Simulation summary

C10H12P2O4 (space group P-1)
functional: TASK
average electron effective mass: 2.00 mₑ

Al7P5As2 (space group R3m)
functional: r²SCAN
average electron effective mass: 0.33 mₑ

hemusite (MoSnCu6S8)
functional: LDA
remark: doubtful: the differences between the cells may be largely numerical noise or rounding
average electron effective mass: 0.19 mₑ

ULi4Cs2O6 (space group P-3m1)
functional: PBEsol
remark: doubtful
average electron effective mass: 8.61 mₑ

Mg7Se5Te2 (space group R3m)
functional: r²SCAN
average electron effective mass: 0.22 mₑ

PbLa2I2 (space group R-3m), -0.5% biaxial strain in the (001) plane
functional: PBEsol+D3(BJ)
remark: doubtful: the gap is so narrow that the bands may be inverted
average electron effective mass: 0.29 mₑ

Na3Ba3As2Bi (space group P-62m), at 3 GPa
functional: r²SCAN
average electron effective mass: 0.30 mₑ

Sn3Ge3STe5 (space group Cm)
functional: r²SCAN
remark: doubtful
average electron effective mass: 0.29 mₑ

ordered cubic perovskite NbInPb2O6
functional: MS2
average electron effective mass: 0.27 mₑ

Ca2Sr2Sb2Se (space group I4/mmm), on the lattice of Ba2Ca2Sb2Se
functional: LDA
average electron effective mass: 0.09 mₑ

Li4Si2S5O (space group Cm)
functional: PBEsol
remark: doubtful
average electron effective mass: 0.64 mₑ

chalcopyrite MgGeP2, +3% biaxial strain in the (001) plane
functional: LDA
average electron effective mass: 0.36 mₑ

Sc3LaS6 (space group Imm2)
functional: PBEsol
average electron effective mass: 0.60 mₑ

C15H7Cl2N4O2 (space group P2_1/c), at 2 GPa
functional: rev-vdW-DF2
average electron effective mass: 0.74 mₑ

HP1-SiS2 (space group P21/c), +3.6% shear strain between [010] and [100]
functional: rev-vdW-DF2
average electron effective mass: 0.56 mₑ

InScY2Na4Te8 (space group C2/m)
functional: HSE06
remark: doubtful: the gap is so narrow that the bands may be inverted
average electron effective mass: 0.13 mₑ

Na2ZnF4 (space group I4/mmm)
functional: r²SCAN
average electron effective mass: 0.54 mₑ

C10H14O4Pt (space group P-1)
functional: HISS
remark: doubtful
average electron effective mass: 2.61 mₑ

NbCs3O4 (space group Imm2)
functional: r²SCAN
average electron effective mass: 0.55 mₑ

S (space group P21/c)
functional: rev-vdW-DF2
average electron effective mass: 0.79 mₑ

AgYSe2 (space group C2/m), -1.5% biaxial strain in the (100) plane
functional: SCAN+rVV10
remark: doubtful
average electron effective mass: 0.73 mₑ

BaSiSb2O8 (space group C2/m)
functional: BEEF-vdW
average electron effective mass: 0.45 mₑ

In4SiO8 (space group C2/m), at 12 GPa
functional: WC
average electron effective mass: 0.18 mₑ

MgMn2HfO6 (space group R3)
functional: r²SCAN
average electron effective mass: 1.80 mₑ